First-principles data

Formula; Case; Functional; Remark; Result
OH-terminated amorphous SiO2 (4.1 OH nm⁻²); "reaction O-SiMe2Cl* + H2O → O-SiMe2(OH)* + HCl (co-reactant's ligand exchange; following O-H* + SiMe2Cl2 → O-SiMe2Cl* + HCl; the grafted Si is bonded to one O of the surface), 1.45 nm² supercell"; r²SCAN+rVV10; one patch of a glass that a learned potential made; "highest occupied level of the slab (before the step, relative to vacuum) -7.84 eV; lowest unoccupied level of the slab (before the step, relative to vacuum) -1.67 eV; change in the cell's outward dipole (at the transition state, from the surface before the step) -0.20 e Å"
Si(110), with one F on each top Si atom; "etch step (*Si)SiF3 + H2O(g) → *SiH + SiF3(OH)(g) (H2O breaking the last Si-Si back bond; once the site has reacted with 2 F2), 1.25 nm² cell"; r²SCAN+rVV10; "its k-points omit Γ, so the gap may be too wide; may include the relief of strain in an etched pit"; "highest occupied level of the slab (after the step, with any gaseous product gone, relative to vacuum) -7.02 eV; lowest unoccupied level of the slab (after the step, with any gaseous product gone, relative to vacuum) -5.01 eV"